Calculated properties

According to HSE06 ΔSCF on r²SCAN geometries, B on Be's site in wurtzite BeO (P63mc) (charge +1, atom: Be with 4 O at 1.63 to 1.72 Å, 2.7 Å from the defect) (remark: such values missed their lab check, which had only other elements) has a Be 1s XPS chemical shift relative to the defect-free host of 0.82 eV.